Simulation summary

harmonic transition-state theory on r2SCAN+rVV10//rev-vdW-DF2 gives bond cleavage in SiIN(CH3)2* to yield N(CH3)2* and SiI* on the Si-terminated HfSi(210) slab (bulk cell with b < c < a) (remark: the same calculation in rev-vdW-DF2 missed its lab check on barriers) a log10 of the forward rate constant in s⁻¹ at 200 °C of 3.0, a log10 of the forward rate constant in s⁻¹ at 300 °C of 4.8, a log10 of the forward rate constant in s⁻¹ at 400 °C of 6.1 and a 300 °C reverse rate constant per site at unit coverages, log10(k/s⁻¹) of 8.5. HSE06-D3(BJ)//r2SCAN+rVV10 gives the etch step (*N)2Si(OH)2 + H2O(g) + H2O(g) → (*N)Si(OH)3 + *NH + H2O(g) (H2O breaking the Si-N back bond, with a second H2O as the proton's relay; once the site has reacted with 1 H2O; the site also has a dative bond to *NH2) on β-Si3N4(0001) slab capped with 6.0 OH/nm² and 6.0 NH/nm² (1.50 nm² surface cell) (remark: not checked against measurements; a better way to the gas may need less; includes the relief of any strain from the step before; the surface is metastable, as it has a lower form) a desorption energy of the gas-phase product of 0.43 eV. HSE06 (relaxed in HSE06) gives the N_O defect in melt-quenched amorphous InGaZnO4 (quench rate: 270 K/ps) (oxygen position formerly bound to gallium at 1.87 and 1.92 Å, indium at 2.18 Å and zinc at 2.22 Å, Fermi level at the bottom of the conduction band, relative to half a molecule each of N2 and O2) (remark: a learned potential made the glass; not checked against measurements, and a related check on crystals missed; one site in one model; may include the glass's own relaxation) a formation energy in charge state +1 of 5.06 eV. r2SCAN gives a S_{N}-Si_{Al} pair in wurtzite aluminum nitride (space group P63mc) (ground-state configuration in each charge state) (remark: the pair may not be bound; not checked against measurements) a lowest principal value of the elastic dipole tensor for q = +2, EF = E_VBM (positive = expansive) of 6.0 eV, an elastic dipole P_mid (intermediate eigenvalue, positive for outward expansion of the crystal), charge +2, EF = VBM of 8.0 eV and a largest principal elastic dipole component, q = +2, Fermi level referenced to and set at the VBM (positive sign for lattice dilation) of 23.6 eV. r2SCAN+rVV10//rev-vdW-DF2 gives cyclo[CCCH2CHCHCHCHCH] adsorbed on Rh(100) (remark: the same calculation in rev-vdW-DF2 missed its lab check) a formation energy (reference species: CH4(g), H2(g)) of 7.63 eV. r2SCAN predicts that an O atom (bonded to 1 In and 2 Ga at 1.82 to 2.10 Å) (the lower in coupling of 2 such) in amorphous In-Ga-Zn oxide (In:Ga:Zn = 1:4:1) (defect-free, quenched sample 4) (remark: such values missed their lab check; a learned potential made the glass) has an oxygen-17 quadrupolar coupling C_Q of 4.33 MHz and a quadrupolar asymmetry parameter ηQ of 0.85. r2SCAN gives a Zn atom (bonded to 4 O; 3.12 Å from the defect) at an O vacancy (charge +2; the missing O was bonded to 2 In and 1 Ga; nearest metals Ga at 2.0 Å, In at 2.4 Å, In at 2.4 Å, Zn at 3.1 Å and Ga at 3.3 Å) in a-In–Ga–Zn–O with cation ratio In:Ga:Zn = 2:1:2 (remark: such values missed their lab check; a learned potential made the glass) an electric quadrupole interaction constant C_Q(⁶⁷Zn) of 16.6 MHz and a quadrupolar asymmetry parameter ηQ of 0.45. rev-vdW-DF2//r2SCAN+rVV10 gives the etch step SOCl2(g) → Cl (on 1 Ge) + SOCl (on 1 Ge and 1 O) (SOCl2 breaking its S-Cl bond) on bare (110) surface of rutile GeO2 (1.07 nm² surface cell) (remark: not checked against measurements; sensitive to the slab's thickness) an E_ads = E(surface + reactant) − E(surface) − E(reactant) of -0.88 eV and an energy change on forming the product from the separated reactants of -1.41 eV. HSE06 on r2SCAN+rVV10 geometries predicts that the P21/c monoclinic phase of HfO2 with Nd dopants at 6.25% of cation sites and charge-neutralizing O vacancies at 1.56% of sites (polar-phase (001) in-plane lattice, ε∥ = 0%, this phase in its lowest-energy epitaxial orientation, single quasirandom Hf30Nd2O63 supercell) (remark: not checked against measurements; 4f levels left out) has a calculated Eg (counting any defect levels) of 5.11 eV. rev-vdW-DF2//r2SCAN+rVV10 predicts that the reaction O-GeCl3* + NH3 → O-GeCl2(NH2)* + HCl (co-reactant's ligand exchange; following O-H* + GeCl4 → O-GeCl3* + HCl; the grafted Ge is bonded to one O of the surface) on α-cristobalite SiO2(101) with a single-silanol surface concentration of 4.9 × 10¹⁴ cm⁻² (1.63 nm² supercell) (remark: r2SCAN+rVV10 missed its lab check on barriers) has an activation energy Ea measured from the adsorbed state of 0.72 eV, an ETS relative to the separated reactants of -0.10 eV, an activation barrier for the reverse reaction, starting from the adsorbed products of 0.17 eV and an overall barrier height including desorption, max(Ej − Ei) over all states i and later states j of 1.01 eV. r2SCAN ΔSCF on r2SCAN+rVV10 geometries predicts that a surface Ru atom (bonded to 6 Al and 4 Ru, and to 3 C of the adsorbate; 0.4 Å above the adsorbate-free surface's top heavy atom) beside intact adsorbed (2,4-dimethylpentadienyl)(ethylcyclopentadienyl)ruthenium on clean (110)-oriented RuAl surface (surface coverage 1.00 nm⁻²) (remark: its lab check passed, but had no case like this; partly dissociated, with a bond stretched by over 18%; its calibration, in a metal, may not carry over) has a Ru 3d5/2 core-level binding energy relative to EF (calibrated against one experimental peak) of 279.44 eV. harmonic transition-state theory on RPBE//rev-vdW-DF2 predicts that the Ru(dmpd)2* → Ru(CH3C(CH)CHC(CH2)CH3)(dmpd)* + H* step on a ruthenium(0001) surface precovered with 7.5 CO per nm² (1.59 nm² cell, dmpd: 2,4-dimethylpentadienyl) (remark: may be too fast, as any rise to the separated fragments isn't counted; the reactant is unbound in this method, so this means little) has a log10 of the forward rate constant in s⁻¹ at 200 °C of 3.7, a log10 of the forward rate constant in s⁻¹ at 300 °C of 5.3 and a log10 of the forward rate constant in s⁻¹ at 400 °C of 6.4.